Within r2SCAN, an O atom (bonded to 3 In; 3.88 Å from the defect) at interstitial H (charge -1; as H on metal; nearest metals Zn at 1.6 Å, In at 2.1 Å, In at 3.1 Å, In at 3.6 Å and Zn at 3.6 Å) in a-In-Zn-O (cation ratio In:Zn = 2:1) (remark: such values missed their lab check; a learned potential made the glass; usually not the lowest form at this charge; the sign means little, as η is near 1) is found to have a quadrupole coupling C_Q of ¹⁷O of -4.52 MHz and a field-gradient asymmetry η of 0.97.